Computed values

| crystal | space group | system | method | remark | result |
|---|---|---|---|---|---|
| the gas-phase dissociation AsH(NH2)⁺ → AsH + NH2⁺ | - | - | ωB97M-V//ωB97X-D3(BJ) | not checked against measurements | energy change on dissociation at 0 K 6.51 eV |
| am-InGaZnO4 | - | O atom (bonded to 2 Ga and 1 Zn; 2.83 Å from the defect) at an O vacancy holding two H (charge 0; as two H on metals; the missing O was bonded to 1 In, 1 Ga and 1 Zn; nearest metals Ga at 1.9 Å, Zn at 2.3 Å, In at 2.5 Å, Ga at 2.8 Å and Ga at 3.1 Å) | r2SCAN meta-GGA | not checked against measurements; a learned potential made the glass; includes a lasting rearrangement of the glass; with the core hole its sign may differ | O 1s BE shift (initial state only) vs. mean O BE of the defect-free film 0.59 eV; O 1s BE shift (initial state only, same atom, defective minus pristine) 0.31 eV |
| monoclinic hafnium oxide | P21/c, #14 | Sc incorporated on the Hf sublattice next to C incorporated on the O sublattice, charge +2, at a 3-fold site of O, C1 symmetry, atom: the defect's C, with 2 O, 2 Hf and 1 Sc as neighbours | r2SCAN meta-GGA | - | single-atom spring constant k_max along the stiffest direction with all other atoms clamped 34.5 eV/Å²; self-force constant along the middle principal axis with the rest of the lattice frozen 22.5 eV/Å²; on-site force constant along the softest direction (all other atoms fixed) 10.5 eV/Å² |
| c-CH2CH2CH2CHCHCH/Ir(111) | - | - | RPBE//rev-vdW-DF2 | the same calculation in rev-vdW-DF2 missed its lab check | ΔE_form (ref. CH4(g) and H2(g)) 6.18 eV |
| a-SiO2 with 4.1 OH/nm² | - | reaction O-H* + (O)2MoCl3* → (O)3MoCl2* + HCl (later ligand exchange; following O-H* + MoCl5 → O-MoCl4* + HCl and then O-H* + O-MoCl4* → (O)2MoCl3* + HCl; the grafted Mo is bonded to two O of the surface), 1.45 nm² cell | transition-state theory on rev-vdW-DF2//r²SCAN+rVV10 | r2SCAN+rVV10 missed its lab check on barriers; one patch of a glass that a learned potential made; the products lie above the transition state | lg(k/s⁻¹) at 100 °C 3.4; lg(k/s⁻¹) at 200 °C 5.1; lg(k/s⁻¹) at 300 °C 6.2; lg(k/s⁻¹) at 400 °C 7.0 |
| 3-atom Al cluster on bare β-Si3N4(0001) | - | lowest form found, unreacted with the surface | r²SCAN+rVV10 | this method missed its lab check; the surface is metastable, as it has a lower form | ΔE per atom relative to bulk metal -0.99 eV; energy released per atom on forming the adsorbed cluster from free gas-phase atoms (positive if exothermic) 4.72 eV |
| cubic TiN (titanium nitride) | Fm-3m, #225 | Fe incorporated on the Ti sublattice | RPBE on r²SCAN geometries | not checked against measurements | Fe impurity formation energy, referenced to bulk Fe and bulk Ti 3.60 eV |
| substitutional Cl on the S sublattice next to an adjacent V_S in the same S sublayer of unsupported monolayer 2H-MoS2 | - | - | r²SCAN+rVV10 | not checked against measurements | formation energy of the neutral defect, referenced to Cl2 gas and α-S 3.42 eV |
| cubic Cu (copper) | Fm-3m, #225 | Ar at a substitutional site | LAK + defect scattering theory | - | dρ_0/dc (c → 0) 6.71 μΩ cm per at.% |
| Si(111), with one H on each top Si atom | - | etch step (*Si)3SiH + CF3(g) → (*Si)3Si• + CHF3(g) (CF3• taking H), 1.15 nm² cell | HSE06-D3(BJ)//r²SCAN+rVV10 | this method missed its lab check on barriers; no saddle was found; semilocal DFT tends to lower or remove radicals' barriers; the barrier from the intact adsorbed state is unknown | overall barrier height (greatest energy of any state above any preceding one, desorption steps included) 0.15 eV |
| O at the asymmetric 22° grain boundary (10 -9 -1 7)/(5 -11 6 7) in hcp Ru | - | lowest arrangement found, 1.69 solute atoms per nm² | r2SCAN meta-GGA | not checked against measurements; the solute changed the boundary's structure | average E_seg per solute atom with respect to the preferred site in bulk Ru, negative if bound -2.54 eV |
| H-covered 2×2 InP(001) surface | - | reaction Ga(C2H5)3(g) + H* → Ga(C2H5)2* + C2H6(g) (exchange with a surface group; the molecule's C atom bonds to the surface group's H atom, and the rest of the molecule stays on the surface) at a surface P atom, one H on each dimer, 1.39 nm² cell | transition-state theory on r²SCAN+rVV10 | not checked against measurements | log10 of the rate constant in s⁻¹ from the adsorbed state at 400 °C 6.1; log10 of the rate constant in s⁻¹ from the adsorbed state at 550 °C 7.3; log10 of the rate constant in s⁻¹ from the adsorbed state at 700 °C 8.1 |
| gas-phase reaction WH6 → WH5 + H | - | - | PBE0-D3(BJ) | - | W-H bond length to the leaving ligand in the reactant 1.700 angstrom; cumulative Wiberg-Mayer bond order of the leaving ligand to the remaining fragment 0.92; relaxed force constant of the bond that breaks 234 N/m; QTAIM charge of the leaving ligand in the reactant -0.37 e; De to unrelaxed fragments 319 kJ mol⁻¹ |
| In-Zn-O in the amorphous phase (In:Zn at. ratio 1:1) | - | Zn atom (bonded to 4 O; 3.41 Å from the defect) at an O vacancy (charge +2; the missing O was bonded to 3 In and 1 Zn; nearest metals Zn at 2.1 Å, In at 2.2 Å, In at 2.5 Å, In at 2.7 Å and Zn at 3.4 Å) | HSE06 on r²SCAN geometries | such values missed their lab check; a learned potential made the glass | ⁶⁷Zn C_Q 15.2 MHz |
| clean Mo(110) | - | ordered monolayer of the thiol C11H24S (R-SH → RS* + ½ H2, R = undecyl), 4.77 molecules per nm², 1 per cell | optB88-vdW on rev-vdW-DF2 geometries | this kind of calculation missed its lab check; such changes were mostly too negative; noisy by about 0.05 eV | change in work function after coating (Δφ) -2.09 eV |
| the reaction CHNH* → HCN* + H* on Rh(111) | - | - | rev-vdW-DF2 | - | transition-state N–H bond length for the bond being broken 1.41 angstrom; abs(ν_imag) at the TS, rigid slab 1203 cm^-1; Q_ads^TS (Bader, net) -0.36 e; E_ZPE(TS) − E_ZPE(IS) -0.24 eV |
| monoclinic tantalum ditelluride | C2/m, #12 | r2SCAN structure, axes b < c < a | PBEsol + Boltzmann transport with a constant relaxation time | the same calculation in r2SCAN missed its lab check on Hall coefficients for a constant mean free path; without dispersion, so weakly bound layers or chains may lie too far apart; so anisotropic that a polycrystal's value can lie far from the mean | ordinary Hall coefficient R0 in the weak-field limit at 295 K, averaged over directions (negative for electron-like carriers) -3.09 ×10⁻¹⁰ m³/C |
| 4H-SiC (P63mc) at a substitutional P doping level of 3.8×10²⁰/cm³ (0.781% of C lattice sites) | - | periodic array of neutral dopants, site beside 4 Si (quasi-cubic), at the undoped r2SCAN lattice, site symmetry 3m, no spin-orbit coupling | LAK on r²SCAN geometries | the same calculation in HSE06 missed its lab check; another form is close in energy, and other methods may prefer it | calculated band-gap change ΔEg for jellium electron doping of the pure host to the same carrier concentration -0.009 eV; optical effective mass for the same electron doping modelled by a uniform neutralising background instead of dopants 0.421 mₑ; unscreened plasma energy ħω_p of the undoped host at the same electron density in jellium 1.11 eV |
| H atom transfer from adsorbed CH3CH2CH2CH3 to the Si-terminated (112) surface of tetragonal WSi2, leaving CH3CH2CH2CH2* | - | - | harmonic transition-state theory on r²SCAN+rVV10//rev-vdW-DF2 | the same calculation in rev-vdW-DF2 missed its lab check on barriers | log10 k_fwd (s⁻¹) at 200 °C -0.7; log10 k_fwd (s⁻¹) at 300 °C 1.4; log10 k_fwd (s⁻¹) at 400 °C 2.9; log10 of the reverse rate constant in s⁻¹ at 300 °C, per site at unit coverages -7.0; log10 of the reactive sticking probability at 300 °C -10.7 |
| antiparallel bilayer of boron phosphide on MoS2 midway between AbA Ba and AbA Cb stacking | - | sites lettered from the bottom, anions in capitals, strained to a common lattice | HSE06-D3(BJ) on r²SCAN+rVV10 geometries | not checked against measurements; sensitive to the layer spacing, which this method didn't relax | energy relative to AbA Ba stacking -6.65 meV per unit cell |
| dissociation of adsorbed CHCHCHC to adsorbed CHCHC and CH on Si-terminated HfSi(210) (lattice constants b < c < a) | - | - | RPBE//rev-vdW-DF2 | not checked against measurements | ΔEr (each adsorbed species calculated separately) 0.33 eV |
| proton dissociation step [Mo(NH3)(H2O)5]^3+ <=> [Mo(NH3)(OH)(H2O)4]^2+ + H^+ in water | - | - | r²SCAN-D4/SMD//B3LYP-D4 with no outer waters and a literature proton hydration energy | the same calculation in ωB97M-V/SMD missed its lab check; the method's mean absolute error on like measurements is 4.0 log units | acid dissociation constant (pKa) at 25 °C -1.2 |
| a-In-Ga-Zn-O (In:Ga:Zn = 1:2:1) containing an H_i defect | - | 171-atom sample no. 1 | r2SCAN meta-GGA | a learned potential made the glass; not checked against measurements | all-O-site mean energy relative to the global minimum found, q = +1 0.92 eV; standard deviation of the energy over all O sites, charge +1 0.33 eV |
| rutile TiO2 with 1 Ti replaced by Dy and 1 O by F in a supercell of 8 formula units | - | lowest arrangement found, stress-free, space group Cm, the ideal rutile cell's axes a ≤ b | DFT (PBEsol) | not checked against measurements | a 4.710 angstrom; cell length b 4.710 angstrom; lattice constant c 3.016 angstrom; formula-unit volume 33.39 Å³; max(abs(α − 90°), abs(β − 90°), abs(γ − 90°)) 3.6 ° |
| aqueous conversion of [YF5(H2O)]²⁻ (octahedral, singlet) to [YF5(H2O)2]²⁻ (pentagonal bipyramidal, singlet) | - | balanced by liquid water | PBE0-D3(BJ)/SMD//B3LYP-D4 with no outer waters | not checked against measurements | standard Gibbs energy change (ΔG°, 25 °C) 16.1 kJ mol⁻¹ |
| e + CH3CF2CH3 → F + CH3CFCH3+ + 2e (dissociative ionization, gas phase) | - | parent molecule: 2,2-difluoropropane | ωB97M-V//ωB97X-D3(BJ) | - | 0 K thermochemical limit for the reaction 12.21 eV |
| complex of Al(SiH3)(CH3)2 with HCl resulting from gas-phase silyl group transfer between Al(CH3)2Cl and SiH4 | - | singlet | PW6B95-D3(BJ)//ωB97X-D3(BJ) | not checked against measurements | ΔH(298 K) relative to separated reactants 142.6 kJ mol⁻¹ |
| the reaction cyclo[C(CH2CH3)(SiCl3)CHCHCHCH]* → (EtCp)* + SiCl3* on Ni/Si-terminated NiSi(111) | - | - | harmonic transition-state theory on rev-vdW-DF2 | this method missed its lab check on barriers; a lower path, on which other bonds change too, may exist | log10 k_fwd (s⁻¹) at 200 °C -3.8; log10 k_fwd (s⁻¹) at 300 °C -0.3; log10 k_fwd (s⁻¹) at 400 °C 2.1; log10 of the reverse rate constant in s⁻¹ at 300 °C, per site at unit coverages -12.1; log10 of the reactive sticking probability at 300 °C -5.1 |
| reaction Ru(acac)2(CO)2(g) + 10 SiHCl3(g) → RuSi(s) + 5 SiCl4(g) + 4 SiCl2(g) + 5 C2H2(g) + 2 CO(g) + 2 H2(g) + 2 HCl(g) + 4 H2O(g) | - | acac: acetylacetonate | ωB97M(2) with measured sublimation enthalpies and rev-vdW-DF2's formation energy of the solid | the same calculation in ωB97M-V missed its lab check | enthalpy of reaction at 298 K 18.32 eV |
| a free-standing (110) film of 7 cation layers cut from polar orthorhombic (Pca21) Hf0.5Zr0.5O2 | - | polar axis c, Hf and Zr in alternate planes, bare | r²SCAN+rVV10 | not checked against measurements | layer-resolved ECoN, cation layer 7 from the higher-E_vac surface 5.3 |
| wurtzite gallium nitride | - | As incorporated on the N sublattice, charge 0, atom: N with 4 Ga at 1.96 Å, 5.2 Å from the defect | r²SCAN ΔSCF | such values missed their lab check | N 1s binding energy shift with respect to the pristine bulk 0.03 eV; N 1s initial-state CLS vs. defect-free bulk 0.06 eV; final-state relaxation contribution to the N 1s BE shift from the perfect-lattice value -0.03 eV |
| reaction MoO2FCl(g) → MoO2F(g) + Cl(g) | - | - | r²SCAN-D4//ωB97X-D3(BJ) | not checked against measurements | BDE(0 K) 4.43 eV |